DFT results

We ran optB86b-vdW on r²SCAN geometries on Zr impurity in hexagonal TaN (P-62m, no. 189) (rich limits from the elemental reference phases or the onset of spontaneous vacancy formation, neglecting secondary compound phases) (remark: the same calculation in r2SCAN missed its lab check; may not be converged with the cell's size; this route is in doubt) and found that its equilibrium activation energy for diffusion by the Ta vacancy mechanism, relative to its most stable site (Ta-rich limit) is 6.55 eV and its activation energy for Ta-vacancy-mediated diffusion at equilibrium under N-rich conditions, referenced to the most stable site is 3.87 eV.